Simulation summary

Ag diffusion along the Σ11 (113)[1-10] symmetric tilt grain boundary in fcc Cu by r2SCAN (remark: this method missed its lab check) → migration barrier of the pair of substitutional Ag and a vacancy on Cu sites (along [1-10]) 0.67 eV, migration barrier of the pair of substitutional Ag and a vacancy on Cu sites (along [33-2]) 1.05 eV